Task: estimate the PBEsol on rescaled r2SCAN geometries result for an isolated 5 nm thick (111) slab of cubic Au [Fm3̄m] (conduction along [101̄] at 300 K, 21 atomic planes thick) (remark: not checked against measurements).
Answer: ballistic conductance per width 58.0 G₀/nm, ballistic conductance per cross-sectional area 0.908 ×10¹⁵ S/m², ratio to the bulk's ballistic conductance per area 0.989 and ratio to the bulk's conductivity (at the same constant relaxation time) 0.942

Task: estimate the r2SCAN meta-GGA result for an isolated 1.18 nm thick (100) slab of cubic Mo₃Al [Pm3̄n] (9 atomic layers thick, two Al/Mo-terminated surfaces, T = 300 K, current parallel to the more resistive in-plane <100> axis) (remark: not checked against measurements).
Answer: ballistic conductance per width 8.76 G₀/nm, ballistic conductance per cross-sectional area 0.577 ×10¹⁵ S/m², ratio to the bulk's ballistic conductance per area 1.00 and ratio to the bulk's conductivity (at the same constant relaxation time) 0.727

Task: estimate the r2SCAN meta-GGA result for an isolated 0.62 nm thick (010) slab of orthorhombic TiSi₂ [Fddd] (a < b < c, 9 atomic layers thick, both surfaces Si-terminated and cut 0.72 Å above the next Ti layer, ordered O adlayer of 4.9 atoms/nm² on the top surface, transport along [101̄] at 300 K) (remark: not checked against measurements; very sensitive to the Fermi level).
Answer: ballistic conductance per width (Fermi level shifted by -0.2 eV) 1.44 G₀/nm, ballistic conductance per width (Fermi level shifted by -0.1 eV) 1.01 G₀/nm, ballistic conductance per width (Fermi level shifted by +0.1 eV) 2.30 G₀/nm and ballistic conductance per width (Fermi level shifted by +0.2 eV) 2.81 G₀/nm

Task: estimate the r2SCAN meta-GGA result for an isolated 1.09 nm thick (112) slab of tetragonal NbP [I4₁md] (asymmetric slab of 10 atomic layers, ordered Cl adlayer of 3.4 atoms/nm² on the Nb-terminated top surface, T = 300 K, transport along [111̄]) (remark: not checked against measurements; magnetic here, unlike the bulk, perhaps spuriously; functionals differ widely on its moments).
Answer: ballistic conductance per width 2.21 G₀/nm, ballistic conductance per cross-sectional area 0.156 ×10¹⁵ S/m², ratio to the bulk's ballistic conductance per area 4.42, ratio to the bulk's conductivity (at the same constant relaxation time) 2.63, share of the ballistic conductance in the majority spin channel 59 % and ratio to the clean film's ballistic conductance (along the same crystal direction) 0.739

Q: What does RPBE on rescaled r2SCAN geometries give for an isolated 1.13 nm thick (112) slab of tetragonal NbAs [I4₁md] (asymmetric slab of 10 atomic layers, ordered Cl adlayer of 3.2 atoms/nm² on the Nb-terminated top surface, T = 300 K, transport along [11̄0]) (remark: not checked against measurements; functionals differ widely on its moments; another spin state competes)?
A: The ballistic conductance per width is 2.07 G₀/nm, the ballistic conductance per cross-sectional area is 0.141 ×10¹⁵ S/m², the ratio to the bulk's ballistic conductance per area is 2.34, the ratio to the bulk's conductivity (at the same constant relaxation time) is 0.784, the share of the ballistic conductance in the majority spin channel is 61 % and the ratio to the clean film's ballistic conductance (along the same crystal direction) is 1.06.

Q: What does r2SCAN meta-GGA give for an isolated 0.49 nm thick (111) slab of cubic Nb₃Al [Pm3̄n] (7-atomic-layer slab, Al termination on both surfaces, 300 K, current ∥ [12̄1]) (remark: not checked against measurements)?
A: The ballistic conductance per width (Fermi level shifted by -0.2 eV) is 4.26 G₀/nm, the ballistic conductance per width (Fermi level shifted by -0.1 eV) is 3.85 G₀/nm, the ballistic conductance per width (Fermi level shifted by +0.1 eV) is 2.04 G₀/nm and the ballistic conductance per width (Fermi level shifted by +0.2 eV) is 2.35 G₀/nm.

Task: estimate the PBEsol on rescaled r2SCAN geometries result for an isolated 1.32 nm thick (0001) slab of hexagonal NbSi₂ [P6₂22] (conduction along [101̄0] at 300 K, 6 atomic planes thick) (remark: not checked against measurements).
Answer: ballistic conductance per width (Fermi level shifted by -0.2 eV) 7.83 G₀/nm, ballistic conductance per width (Fermi level shifted by -0.1 eV) 8.26 G₀/nm, ballistic conductance per width (Fermi level shifted by +0.1 eV) 7.52 G₀/nm and ballistic conductance per width (Fermi level shifted by +0.2 eV) 7.67 G₀/nm

Task: estimate the PBEsol on rescaled r2SCAN geometries result for an isolated 3.01 nm thick (112̄0) slab of hexagonal Os [P6₃/mmc] (conduction along [11̄00] at 300 K, 22 atomic planes thick) (remark: not checked against measurements; functionals differ widely on its moments).
Answer: ballistic conductance per width (Fermi level shifted by -0.2 eV) 24.9 G₀/nm, ballistic conductance per width (Fermi level shifted by -0.1 eV) 25.8 G₀/nm, ballistic conductance per width (Fermi level shifted by +0.1 eV) 26.4 G₀/nm and ballistic conductance per width (Fermi level shifted by +0.2 eV) 26.5 G₀/nm

Q: What does RPBE on rescaled r2SCAN geometries give for a free-standing 2.23 nm thick (100) film of TaC [Fm-3m] (10 atomic layers, 300 K, current along [001]) (remark: not checked against measurements)?
A: The ballistic conductance per width is 25.8 G₀/nm, the ballistic conductance per cross-sectional area is 0.888 ×10¹⁵ S/m², the ratio to the bulk's ballistic conductance per area is 0.957 and the ratio to the bulk's conductivity (at the same constant relaxation time) is 0.857.

Q: What does PBEsol on rescaled r2SCAN geometries give for an isolated 1.42 nm thick (001) slab of tetragonal Os₂Al₃ [I4/mmm] (slab of 10 atomic planes cleaved to leave Al 1.26 Å above the underlying Os plane on each face, conduction along [010] at 300 K) (remark: not checked against measurements)?
A: The ballistic conductance per width is 9.59 G₀/nm, the ballistic conductance per cross-sectional area is 0.525 ×10¹⁵ S/m², the ratio to the bulk's ballistic conductance per area is 0.941 and the ratio to the bulk's conductivity (at the same constant relaxation time) is 1.09.

Task: estimate the PBEsol + non-self-consistent spin-orbit coupling result for a free-standing 0.68 nm thick (111) film of Pt [Fm-3m] (3 atomic layers, with 7.5 F atoms/nm² adsorbed in an ordered layer on the top face, 300 K, current along [10-1]) (remark: not checked against measurements).
Answer: ballistic conductance per width (Fermi level shifted by -0.2 eV) 11.4 G₀/nm, ballistic conductance per width (Fermi level shifted by -0.1 eV) 11.2 G₀/nm, ballistic conductance per width (Fermi level shifted by +0.1 eV) 11.3 G₀/nm and ballistic conductance per width (Fermi level shifted by +0.2 eV) 11.2 G₀/nm

Task: estimate the PBEsol + non-self-consistent spin-orbit coupling on rescaled r2SCAN geometries result for an isolated 1.03 nm thick (0001) slab of trigonal Pd₂Al₃ [P3̄m1] (slab of 10 atomic planes cleaved to leave Al 1.02 Å above the underlying Pd plane on each face, conduction along [112̄0] at 300 K) (remark: not checked against measurements).
Answer: ballistic conductance per width 6.96 G₀/nm, ballistic conductance per cross-sectional area 0.524 ×10¹⁵ S/m², ratio to the bulk's ballistic conductance per area 0.943 and ratio to the bulk's conductivity (at the same constant relaxation time) 0.985

Task: estimate the r2SCAN meta-GGA result for an isolated 0.41 nm thick (112̄0) slab of trigonal Cu₂Al₃ [P3̄m1] (conduction along [0001] at 300 K, 2 atomic planes thick) (remark: not checked against measurements).
Answer: ballistic conductance per width (Fermi level shifted by -0.2 eV) 3.60 G₀/nm, ballistic conductance per width (Fermi level shifted by -0.1 eV) 3.60 G₀/nm, ballistic conductance per width (Fermi level shifted by +0.1 eV) 3.65 G₀/nm and ballistic conductance per width (Fermi level shifted by +0.2 eV) 3.64 G₀/nm

Task: estimate the PBEsol on rescaled r2SCAN geometries result for a free-standing 0.45 nm thick (100) film of HfN [Fm-3m] (2 atomic layers, 300 K, current along [001]) (remark: not checked against measurements).
Answer: ballistic conductance per width 7.41 G₀/nm, ballistic conductance per cross-sectional area 1.28 ×10¹⁵ S/m², ratio to the bulk's ballistic conductance per area 1.19 and ratio to the bulk's conductivity (at the same constant relaxation time) 0.857

Task: estimate the PBEsol on rescaled r2SCAN geometries result for a free-standing 1.14 nm thick (001) film of TaP [I41md] (8 atomic layers, unlike faces with the top one Ta-terminated, with 9 O atoms/nm² adsorbed in an ordered layer on the top face, 300 K, current along the less conductive in-plane <100> axis) (remark: not checked against measurements).
Answer: ballistic conductance per width (Fermi level shifted by -0.2 eV) 6.26 G₀/nm, ballistic conductance per width (Fermi level shifted by -0.1 eV) 5.41 G₀/nm, ballistic conductance per width (Fermi level shifted by +0.1 eV) 3.81 G₀/nm and ballistic conductance per width (Fermi level shifted by +0.2 eV) 3.51 G₀/nm

Task: estimate the r2SCAN meta-GGA result for a free-standing 1.09 nm thick (0001) film of TaSi2 [P6222] (5 atomic layers, 300 K, current along [11-20]) (remark: not checked against measurements).
Answer: ballistic conductance per width 9.20 G₀/nm, ballistic conductance per cross-sectional area 0.653 ×10¹⁵ S/m², ratio to the bulk's ballistic conductance per area 1.75 and ratio to the bulk's conductivity (at the same constant relaxation time) 1.41

Q: What does DFT (PBEsol) give for an isolated 0.73 nm thick (110) slab of cubic Ni [Fm3̄m] (conduction along [001] at 300 K, 6 atomic planes thick) (remark: not checked against measurements)?
A: The ballistic conductance per width (Fermi level shifted by -0.2 eV) is 11.2 G₀/nm, the ballistic conductance per width (Fermi level shifted by -0.1 eV) is 12.3 G₀/nm, the ballistic conductance per width (Fermi level shifted by +0.1 eV) is 13.6 G₀/nm and the ballistic conductance per width (Fermi level shifted by +0.2 eV) is 12.3 G₀/nm.

Q: What does PBEsol on rescaled r2SCAN geometries give for an isolated 1.84 nm thick (001) slab of orthorhombic PdSi [Pnma] (slab of 24 atomic planes cleaved to leave Si 0.73 Å above the underlying Pd plane on each face, conduction along [100] at 300 K) (remark: not checked against measurements)?
A: The ballistic conductance per width (Fermi level shifted by -0.2 eV) is 9.70 G₀/nm, the ballistic conductance per width (Fermi level shifted by -0.1 eV) is 9.34 G₀/nm, the ballistic conductance per width (Fermi level shifted by +0.1 eV) is 11.8 G₀/nm and the ballistic conductance per width (Fermi level shifted by +0.2 eV) is 13.2 G₀/nm.

Task: estimate the RPBE on rescaled r2SCAN geometries result for an isolated 0.85 nm thick (110) slab of cubic AuAl₂ [Fm3̄m] (conduction along [001] at 300 K, 4 atomic planes thick) (remark: not checked against measurements).
Answer: ballistic conductance per width 8.10 G₀/nm, ballistic conductance per cross-sectional area 0.728 ×10¹⁵ S/m², ratio to the bulk's ballistic conductance per area 1.00 and ratio to the bulk's conductivity (at the same constant relaxation time) 0.702

Task: estimate the PBEsol on rescaled r2SCAN geometries result for a free-standing 0.46 nm thick (10-10) film of Al3Ir [P63/mmc] (4 atomic layers, both faces Al-terminated, 300 K, current along [1-210]) (remark: not checked against measurements; partly reconstructed from the ideal cut).
Answer: ballistic conductance per width 3.57 G₀/nm, ballistic conductance per cross-sectional area 0.598 ×10¹⁵ S/m², ratio to the bulk's ballistic conductance per area 2.23 and ratio to the bulk's conductivity (at the same constant relaxation time) 2.23

Q: What does r2SCAN meta-GGA give for an isolated 1.1 nm thick (001) slab of orthorhombic ZrSi₂ [Cmcm] (conduction along [100] at 300 K, 6 atomic planes thick) (remark: not checked against measurements)?
A: The ballistic conductance per width (Fermi level shifted by -0.2 eV) is 5.97 G₀/nm, the ballistic conductance per width (Fermi level shifted by -0.1 eV) is 5.46 G₀/nm, the ballistic conductance per width (Fermi level shifted by +0.1 eV) is 5.02 G₀/nm and the ballistic conductance per width (Fermi level shifted by +0.2 eV) is 4.46 G₀/nm.

Q: What does DFT (PBEsol) give for an isolated 0.79 nm thick (0001) slab of hexagonal Co [P6₃/mmc] (slab of 4 atomic layers, ordered O adlayer (9.6 atoms/nm²) on the top surface, 300 K, transport along [112̄0]) (remark: not checked against measurements)?
A: The ballistic conductance per width is 9.52 G₀/nm, the ballistic conductance per cross-sectional area is 0.931 ×10¹⁵ S/m², the ratio to the bulk's ballistic conductance per area is 0.834, the ratio to the bulk's conductivity (at the same constant relaxation time) is 0.548 and the share of the ballistic conductance in the majority spin channel is 33 %.

Task: estimate the PBEsol on rescaled r2SCAN geometries result for an isolated 0.85 nm thick (100) slab of tetragonal Mo₂N [I4₁/amd] (conduction along [001] at 300 K, 4 atomic planes thick) (remark: not checked against measurements).
Answer: ballistic conductance per width (Fermi level shifted by -0.2 eV) 5.35 G₀/nm, ballistic conductance per width (Fermi level shifted by -0.1 eV) 4.54 G₀/nm, ballistic conductance per width (Fermi level shifted by +0.1 eV) 4.80 G₀/nm and ballistic conductance per width (Fermi level shifted by +0.2 eV) 6.10 G₀/nm

Task: estimate the PBEsol + non-self-consistent spin-orbit coupling on rescaled r2SCAN geometries result for an isolated 3.03 nm thick (111) slab of cubic OsAl [Pm3̄m] (35-atomic-layer slab, Al termination on both surfaces, 300 K, current ∥ [12̄1]) (remark: not checked against measurements).
Answer: ballistic conductance per width (Fermi level shifted by -0.2 eV) 34.1 G₀/nm, ballistic conductance per width (Fermi level shifted by -0.1 eV) 32.5 G₀/nm, ballistic conductance per width (Fermi level shifted by +0.1 eV) 27.5 G₀/nm and ballistic conductance per width (Fermi level shifted by +0.2 eV) 26.6 G₀/nm